According to transition-state theory on ωB97M-V//r2SCAN+rVV10, the reaction N-H* + Hf(NMe2)4 → N-Hf(NMe2)3* + HNMe2 (Hf(NMe2)4 = tetrakis(dimethylamido)hafnium) at a full inhibitor layer of (3-aminopropyl)triethoxysilane (bound by APTES → SiC9H22NO3* + H*; 1.7 per nm²) on amorphous Si₃N₄ film surface with NH₂ and NH site densities of 4.3 and 4.3 nm⁻², respectively (supercell area 1.16 nm², p_gas = 10 Pa) (remark: not checked against measurements; an unconfirmed saddle; its edge-sharing tetrahedra may be unusually reactive; one patch of a glass that a learned potential made; the reference layer relaxed to a lower form; the separated products may be too high; the slab has a lower form; with estimated vibrations) has a log₁₀ of the net reaction rate per surface site (s⁻¹) at 150 °C, side reactions ignored of -6.1, a log₁₀ of the net reaction rate per surface site (s⁻¹) at 250 °C, side reactions ignored of -6.4 and a log₁₀ of the net reaction rate per surface site (s⁻¹) at 350 °C, side reactions ignored of -6.6. According to transition-state theory on rev-vdW-DF2//r2SCAN+rVV10, the reaction Ru(dmpd)* + H2 → RuH(dmpd)* + H* (with that H on an atom that held the fragment) on amorphous HfO2 with 6.7 OH per nm², carrying the product of O-H* + Ru(dmpd)2 → O-Ru(dmpd)* + Hdmpd (1.19 nm² cell, gas at 10 Pa) (remark: not checked against measurements; one patch of a glass that a learned potential made; the precursor's own reaction is doubtful; the product can fall back, so it assumes a further step that takes 1 s; the product is barely a minimum) has a log₁₀ of the net reaction rate per surface site (s⁻¹) at 150 °C, side reactions ignored of -18.8, a log₁₀ of the net reaction rate per surface site (s⁻¹) at 250 °C, side reactions ignored of -17.2, a log₁₀ of the net reaction rate per surface site (s⁻¹) at 350 °C, side reactions ignored of -16.2 and a log₁₀ of the net reaction rate per surface site (s⁻¹) at 450 °C, side reactions ignored of -15.5. At the transition-state theory on rev-vdW-DF2//r2SCAN+rVV10 level, the reaction MoF6 → MoF6* (between the inhibitors) at a full inhibitor layer of ethanol (bound by EtOH → C2H5O* + ½ H2; 6.7 per nm²) on clean tungsten (110) surface (supercell area 1.48 nm², p_gas = 10 Pa) (remark: not checked against measurements; from a constrained structure, not a true saddle; the adsorbed precursor is ionized, so this holds only at about one per cell; the product can fall back, so it assumes a further step that takes 1 s; the top may be a constrained point on the way into the layer; with estimated vibrations) shows a log₁₀ of the net reaction rate per surface site (s⁻¹) at 250 °C, side reactions ignored of -3.9, a log₁₀ of the net reaction rate per surface site (s⁻¹) at 400 °C, side reactions ignored of -3.9 and a log₁₀ of the net reaction rate per surface site (s⁻¹) at 550 °C, side reactions ignored of -5.3. At the transition-state theory on rev-vdW-DF2//r2SCAN+rVV10 level, the reaction [C6H5O3P]H* + MoCl5 → [C6H5O3P]MoCl4* + HCl at a full inhibitor layer of phenylphosphonic acid (bound by PhPO3H2 → PC6H6O3* + ½ H2; 4.5 per nm²) on bare (100) face of TiN (supercell area 1.78 nm², p_gas = 10 Pa) (remark: not checked against measurements; each molecule is taken to wait as the bound ion; from a constrained structure, not a true saddle; the adsorbed precursor is ionized, so this holds only at about one per cell; the final products' energy is unknown; with estimated vibrations) shows a log₁₀ of the net reaction rate per surface site (s⁻¹) at 250 °C, side reactions ignored of -23.7, a log₁₀ of the net reaction rate per surface site (s⁻¹) at 400 °C, side reactions ignored of -18.5 and a log₁₀ of the net reaction rate per surface site (s⁻¹) at 550 °C, side reactions ignored of -15.5. At the transition-state theory on rev-vdW-DF2//r2SCAN+rVV10 level, the reaction HfCp(NMe2)3 → Hf(C5H5)(NMe2)2* + NMe2* (HfCp(NMe2)3 = (cyclopentadienyl)tris(dimethylamido)hafnium) on Ru(0001), with a full layer of H in fcc hollows (1.01 nm² cell, gas at 10 Pa) (remark: this method missed its lab check on sticking probabilities; a lower, reacted state exists; an approximate top, which may be no true saddle; another reaction may be faster; crowded by its periodic images; the product can fall back, so it assumes a further step that takes 1 s; with estimated vibrations) shows a log₁₀ of the net reaction rate per surface site (s⁻¹) at 250 °C, side reactions ignored of -18.9, a log₁₀ of the net reaction rate per surface site (s⁻¹) at 350 °C, side reactions ignored of -18.7 and a log₁₀ of the net reaction rate per surface site (s⁻¹) at 450 °C, side reactions ignored of -18.5. At the transition-state theory on rev-vdW-DF2//r2SCAN+rVV10 level, the reaction BuSH → SBu* + H* (by S-H scission; BuSH = butanethiol) on bare (110) face of NiAl (supercell area 0.92 nm², p_gas = 10 Pa) (remark: this method missed its lab check on sticking probabilities; an unconfirmed saddle; assumes that the H is carried off; with estimated vibrations) shows a log₁₀ of the net reaction rate per surface site (s⁻¹) at 150 °C, side reactions ignored of 4.4, a log₁₀ of the net reaction rate per surface site (s⁻¹) at 250 °C, side reactions ignored of 4.1, a log₁₀ of the net reaction rate per surface site (s⁻¹) at 350 °C, side reactions ignored of 3.6 and a log₁₀ of the net reaction rate per surface site (s⁻¹) at 450 °C, side reactions ignored of 3.1. At the transition-state theory on r2SCAN+rVV10 level, the reaction Ru(PhEt)(Et-chd) → C16H21Ru* + H* (by C-H scission; Ru(PhEt)(Et-chd) = (1-ethyl-1,4-cyclohexadiene)(ethylbenzene)ruthenium) on clean copper (111) surface (supercell area 1.48 nm², p_gas = 10 Pa) (remark: this method missed its lab check on sticking probabilities; a lower path may exist; assumes that the H is carried off; with estimated vibrations) shows a log₁₀ of the net reaction rate per surface site (s⁻¹) at 150 °C, side reactions ignored of -1.0, a log₁₀ of the net reaction rate per surface site (s⁻¹) at 250 °C, side reactions ignored of 0.0, a log₁₀ of the net reaction rate per surface site (s⁻¹) at 350 °C, side reactions ignored of -0.2 and a log₁₀ of the net reaction rate per surface site (s⁻¹) at 450 °C, side reactions ignored of -0.3. According to transition-state theory on optB88-vdW//r2SCAN+rVV10, the reaction MoO2(acac)2 → MoC10H14O5* + O* (MoO2(acac)2 = bis(acetylacetonato)dioxomolybdenum) on silicon (100) surface, 2×1 dimer reconstruction, with one hydrogen atom on each dimer atom (supercell area 2.36 nm², p_gas = 10 Pa) (remark: r2SCAN+rVV10 missed its lab check on sticking probabilities; other bonds change too; the product can fall back, so it assumes a further step that takes 1 s) has a log₁₀ of the net reaction rate per surface site (s⁻¹) at 150 °C, side reactions ignored of 1.7, a log₁₀ of the net reaction rate per surface site (s⁻¹) at 250 °C, side reactions ignored of 0.5, a log₁₀ of the net reaction rate per surface site (s⁻¹) at 350 °C, side reactions ignored of -1.9 and a log₁₀ of the net reaction rate per surface site (s⁻¹) at 450 °C, side reactions ignored of -3.8. According to transition-state theory on rev-vdW-DF2//r2SCAN+rVV10, the reaction O-H* + Ru(acac)2(CO)2 → O-Ru(acac)(CO)2* + Hacac (Ru(acac)2(CO)2 = bis(acetylacetonato)dicarbonylruthenium) at a full inhibitor layer of (dimethylamino)trimethylsilane (bound by SiMe3(NMe2) + H* → SiC3H9* + C2H7N; 0.7 per nm²) on methylated amorphous SiO₂ with 2.8 × 10¹⁴ Si-CH₃/cm² and 1.4 × 10¹⁴ OH/cm² (SiOCH model) (supercell area 1.45 nm², p_gas = 10 Pa) (remark: not checked against measurements; from a constrained structure, not a true saddle; one patch of a glass that a learned potential made; the slab may have a lower form; the top may be a constrained point on the way into the layer; with estimated vibrations) has a log₁₀ of the net reaction rate per surface site (s⁻¹) at 150 °C, side reactions ignored of -15.6, a log₁₀ of the net reaction rate per surface site (s⁻¹) at 250 °C, side reactions ignored of -12.3 and a log₁₀ of the net reaction rate per surface site (s⁻¹) at 350 °C, side reactions ignored of -10.6. At the transition-state theory on optB88-vdW//r2SCAN+rVV10 level, the reaction O-[C3H9Si]* + MoO2(acac)2 → O-MoO(acac)2(O[C3H9Si])* (MoO2(acac)2 = bis(acetylacetonato)dioxomolybdenum) at a full inhibitor layer of (dimethylamino)trimethylsilane (bound by SiMe3(NMe2) + H* → SiC3H9* + C2H7N; 2.7 per nm²) on OH-terminated amorphous Al₂O₃ (7.2 OH nm⁻²) (supercell area 1.11 nm², p_gas = 10 Pa) (remark: not checked against measurements; one patch of a glass that a learned potential made; the product can fall back, so it assumes a further step that takes 1 s; the slab has a lower form; with estimated vibrations) shows a log₁₀ of the net reaction rate per surface site (s⁻¹) at 150 °C, side reactions ignored of -18.0, a log₁₀ of the net reaction rate per surface site (s⁻¹) at 250 °C, side reactions ignored of -18.0 and a log₁₀ of the net reaction rate per surface site (s⁻¹) at 350 °C, side reactions ignored of -17.9. According to transition-state theory on optB88-vdW//r2SCAN+rVV10, the reaction Ta(NMe2)5 → Ta(NMe2)4* + NMe2* (Ta(NMe2)5 = pentakis(dimethylamido)tantalum) at a full inhibitor layer of acetic acid (bound by AcOH → C2H3O2* + ½ H2; 5.2 per nm²), less one molecule per cell, on bare c-TaN(100) (distorted) (supercell area 1.54 nm², p_gas = 10 Pa) (remark: not checked against measurements; a product has no bond to the surface, and might desorb; from a constrained structure, not a true saddle; its electronic state is in doubt; the ideal slab's distortion is peculiar to this cell; the product can fall back, so it assumes a further step that takes 1 s; with estimated vibrations) has a log₁₀ of the net reaction rate per surface site (s⁻¹) at 150 °C, side reactions ignored of -12.3, a log₁₀ of the net reaction rate per surface site (s⁻¹) at 250 °C, side reactions ignored of -11.0 and a log₁₀ of the net reaction rate per surface site (s⁻¹) at 350 °C, side reactions ignored of -10.5. According to transition-state theory on rev-vdW-DF2//r2SCAN+rVV10, the reaction Hf(MeCp)2Me2 → Hf(MeCp)2Me* + Me* (Hf(MeCp)2Me2 = dimethylbis(methylcyclopentadienyl)hafnium) on clean molybdenum (110) surface (supercell area 1.12 nm², p_gas = 10 Pa) (remark: this method missed its lab check on sticking probabilities; crowded by its periodic images; from a constrained structure, not a true saddle; other bonds change too; the adsorbed molecule has a nearly broken bond; the product can fall back, so it assumes a further step that takes 1 s; with estimated vibrations) has a log₁₀ of the net reaction rate per surface site (s⁻¹) at 150 °C, side reactions ignored of 2.9, a log₁₀ of the net reaction rate per surface site (s⁻¹) at 250 °C, side reactions ignored of 3.5, a log₁₀ of the net reaction rate per surface site (s⁻¹) at 350 °C, side reactions ignored of 3.1 and a log₁₀ of the net reaction rate per surface site (s⁻¹) at 450 °C, side reactions ignored of 2.4. According to transition-state theory on optB88-vdW//r2SCAN+rVV10, the reaction C4H10O3P* → C4H10O2P* + O* at a full inhibitor layer of butylphosphonic acid (bound by BuPO3H2 → PC4H10O3* + ½ H2; 5.4 per nm²) on clean cobalt (0001) surface (supercell area of 1.47 nm²) (remark: r2SCAN+rVV10 missed its lab check on layers' densities and losses; faster ways of decomposing weren't searched; the product can fall back, so it assumes a further step that takes 1 s; the products may lie far above their lowest places; with estimated vibrations) has a log₁₀ of the net reaction rate per surface site (s⁻¹) at 150 °C, side reactions ignored of -17.0, a log₁₀ of the net reaction rate per surface site (s⁻¹) at 250 °C, side reactions ignored of -13.8, a log₁₀ of the net reaction rate per surface site (s⁻¹) at 350 °C, side reactions ignored of -11.6 and a log₁₀ of the net reaction rate per surface site (s⁻¹) at 450 °C, side reactions ignored of -10.0. At the transition-state theory on optB88-vdW//r2SCAN+rVV10 level, the reaction C5H14NSi* → CH2* + C4H12NSi* at a full inhibitor layer of (dimethylamino)trimethylsilane (bound by SiMe3(NMe2) → SiC5H14N* + ½ H2; 1.8 per nm²) on clean platinum (111) surface (supercell area of 1.67 nm²) (remark: r2SCAN+rVV10 missed its lab check on layers' densities and losses; faster ways of decomposing weren't searched; the product can fall back, so it assumes a further step that takes 1 s; the products may lie far above their lowest places; with estimated vibrations) shows a log₁₀ of the net reaction rate per surface site (s⁻¹) at 150 °C, side reactions ignored of -1.1, a log₁₀ of the net reaction rate per surface site (s⁻¹) at 250 °C, side reactions ignored of -1.0, a log₁₀ of the net reaction rate per surface site (s⁻¹) at 350 °C, side reactions ignored of -0.9 and a log₁₀ of the net reaction rate per surface site (s⁻¹) at 450 °C, side reactions ignored of -0.9.